Computed values

At the r2SCAN on HSE06 geometries level, the Al_Si-H_i complex in beta-Si3N4 (charge -1, spin 1/2, about Cs symmetry, nucleus: N with 3 Si at 1.74 Å, 2.51 Å from the atom with the most spin) (remark: this charge is never the stable one) shows an e²Qq/h (¹⁴N) of -2.30 MHz and a Voronoi atomic spin population ρ of 0.039 electrons.

At the r2SCAN on HSE06 geometries level, the point defect Al_N in wurtzite AlN (charge +3, spin 1/2, about C1 symmetry, nucleus: N with 4 Al at 1.83 to 1.93 Å, 2.82 Å from the atom with the most spin) (remark: this charge is never the stable one) shows an e²Qq/h (¹⁴N) of -0.30 MHz and a Voronoi atomic spin population ρ of 0.060 electrons.

At the r2SCAN on HSE06 geometries level, C on B's site in h-BN [P63/mmc] (at the measured lattice, charge 0, spin 1/2, about C3v symmetry, nucleus: N with 1 C at 1.41 Å and 2 B at 1.45 Å, 1.41 Å from the atom with the most spin, mean of 3 alike) shows an e²Qq/h (¹⁴N) of 2.36 MHz and a Voronoi atomic spin population ρ of 0.025 electrons.

At the HSE06 level, the Fe_Ga-V_Ga complex in wurtzite GaN (charge -2, spin 3, about C1 symmetry, nucleus: N with 1 Fe at 1.84 Å and 2 Ga at 1.86 to 1.87 Å, 1.84 Å from the atom with the most spin) (remark: the sign means little, as η is near 1) shows an e²Qq/h (¹⁴N) of 1.18 MHz and an EFG asymmetry (V_xx − V_yy)/V_zz of 0.97.

At the r2SCAN on HSE06 geometries level, the V_O-V_O complex in sinoite (Si2N2O) (charge +1, spin 1/2, about Cs symmetry, nucleus: N with 3 Si at 1.69 to 1.75 Å, 1.69 Å from the atom with the most spin, mean of 2 alike) (remark: this charge is never the stable one) shows an e²Qq/h (¹⁴N) of -1.81 MHz and a Voronoi atomic spin population ρ of 0.055 electrons.

At the r2SCAN on HSE06 geometries level, the N_O-V_O complex in monoclinic HfO2 [P21/c] (charge 0, spin 1/2, on the O site with 4 Hf at a mean 2.20 Å and the O site with 3 Hf at a mean 2.08 Å, about C1 symmetry, nucleus: N with 4 Hf at 2.08 to 2.20 Å, part of the defect, 4.38 Å from the atom with the most spin) (remark: the sign means little, as η is near 1) shows an e²Qq/h (¹⁴N) of 0.76 MHz.